Calculated properties

r2SCAN+rVV10 predicts that ordered TiCl₁.₅I₁.₅ (space group Pm) has a maximum spin magnetic moment on a single atom of 0.028 μ_B.